Simulation summary

compound	symmetry	case	experimental value	theory	remark	surface energy [J/m2]
La5PSe4	I4/mmm	(100) surface, 8.5 Å film	-	r2SCAN	-	1.0
Ba2Cd	I4/mmm	(110) surface, 8.9 Å film	-	HSE06	doubtful: it includes the strain energy of another functional's geometry	0.4
Pd4 Pt1 Rh1	#12	(001)-oriented surface, 12.6 Å thick	-	HSE12	doubtful: it includes the strain energy of another functional's geometry	2.0
Mn1 Zr4	#87	(110)-oriented surface, 11.0 Å thick	-	PBEsol	-	1.5
La2 O3	#167	(0001)-oriented surface, 7.7 Å thick	-	MACE-MPA-0 (machine-learned potential)	-	1.0
F3 H1 Mg1 Rb2	#71	(100)-oriented surface, 8.1 Å thick	-	r2SCAN	-	0.4
ordered SrS0.8Se0.2	#12	(100)-oriented surface, 6.1 Å thick	-	HSE06	-	1.2
Au1 Mn2 N1	#166	(11-20)-oriented surface, 4.3 Å thick	-	HSE06	doubtful: it includes the strain energy of another functional's geometry	1.1
Ca1 F6 Sb1	#148	(10-10)-oriented surface, 8.7 Å thick	-	HSE06	doubtful: it includes the strain energy of another functional's geometry	-0.1
Nb2 W5	#166	(0001)-oriented surface, 6.4 Å thick	-	r2SCAN+SOC	-	3.8
Cu1 La2 Ni1 Pd1	#11	(110)-oriented surface, 14.1 Å thick	-	PET-OMat-S (machine-learned potential)	-	1.0
MgRu2Al3	P4/mmm	(101) surface, 11.7 Å film	-	r2SCAN+D3(BJ)-ATM+SOC	-	2.5
Ga2 Pt4 Sr1	#136	(001)-oriented surface, 8.0 Å thick	-	MACE-MPA-0 (machine-learned potential)	-	1.3
Ga-III	-	(110)-oriented surface, 6.0 Å thick	Ga (Cmce): mean surface energy 0.77 J/m² (293 K)	HSE06	doubtful: it includes the strain energy of another functional's geometry	0.6
Ga1 Pd2 Sc2	#71	(100)-oriented surface, 8.5 Å thick	-	HISS	doubtful: it includes the strain energy of another functional's geometry	1.6
Ca1 Hf1 O3	#148	(0001)-oriented surface, 10.1 Å thick	-	r2SCAN+D3(BJ)	-	1.2
Ag2 Mg1 S1 Se3 Si1	#8	(010)-oriented surface, 16.2 Å thick	-	N12-SX	doubtful: it includes the strain energy of another functional's geometry	0.3
As2 Au1 Ba2 Cu1	#187	(11-20)-oriented surface, 6.6 Å thick	-	PET-MAD-S 1.6 (machine-learned potential)	-	0.7
Pt2 Sn1	#139	(100)-oriented surface, 9.8 Å thick	-	PET-MAD-S 1.6 (machine-learned potential)	-	1.5
Ga4 Rh1	#114	(001)-oriented surface, 13.0 Å thick	-	PET-OMat-S (machine-learned potential)	-	0.9
Nb3IrPt2	P4/mmm	(110) surface, 6.0 Å film	-	vdW-DF-C09	doubtful: it includes the strain energy of another functional's geometry	3.1
Cu8 P1	#139	(100)-oriented surface, 7.6 Å thick	-	HSE06	doubtful: it includes the strain energy of another functional's geometry	1.3
Mo1 N1 Ta1	#160	(11-20)-oriented surface, 4.4 Å thick	-	r2SCAN	-	2.7
Hf1 Po1	#194	(11-20)-oriented surface, 7.4 Å thick	-	PBEsol	-	0.8
Ge1 Ta2	#62	(100)-oriented surface, 13.6 Å thick	-	PBEsol	-	3.2
Mg1 Se2 Te1 Zn2	#44	(100)-oriented surface, 8.3 Å thick	-	r2SCAN+SOC	doubtful: it includes the strain energy of another functional's geometry	0.3
Ni3Si	I4/mmm	(100) surface, 7.0 Å film	-	PBEsol	-	2.5
Al2 Fe1 Rh3	#123	(101)-oriented surface, 5.6 Å thick	-	HSE06	doubtful: it includes the strain energy of another functional's geometry	2.5
Ca1 Sb1	#160	(11-20)-oriented surface, 7.2 Å thick	-	HISS	doubtful: it includes the strain energy of another functional's geometry	0.8
Ir4 Rh1	#166	(10-11)-oriented surface, 9.3 Å thick	-	r2SCAN+SOC	doubtful: it includes the strain energy of another functional's geometry	3.0
ordered Cd0.5Hg0.5S	#115	(100)-oriented surface, 6.2 Å thick	-	r2SCAN	-	0.4
La2 O2 Sn3 Y4	#139	(101)-oriented surface, 9.1 Å thick	-	HISS	doubtful: it includes the strain energy of another functional's geometry	1.0